ordered W<sub>0.25</sub>Mo<sub>0.75</sub>Te<sub>2</sub> [No. 44], +3.6% [001] uniaxial strain, lateral dimensions fixed by rev-vdW-DF2 => ⟨d<sub>NN</sub>⟩ 2.738 Å, shortest W–neighbor distance in the first coordination shell 2.741 Å, longest W–X distance (X = first-shell neighbor) 2.759 Å
hafnium nitride (HfN) [No. 225], in the unit cell of TiN by r²SCAN => ⟨d<sub>NN</sub>⟩ 2.120 Å, mean bond length between the Hf site and its 6 nearest neighbours 2.120 Å